## AlWTi3 [C2/m]
r²SCAN results
electrons per atom (filled shells, Ti 3d): 2.9
band centre from the Fermi level (filled shells, Ti 3d): -1.39 eV
electrons per atom (filled shells, W 5d): 5.2
band centre from the Fermi level (filled shells, W 5d): -1.91 eV
electrons per atom (filled shells, Al 3p): 2.6
band centre from the Fermi level (filled shells, Al 3p): -2.53 eV

## SnPd12Mn3 [P4/mmm]
r²SCAN results
electrons per atom (filled shells, Sn 5p): 2.4
band centre from the Fermi level (filled shells, Sn 5p): -4.27 eV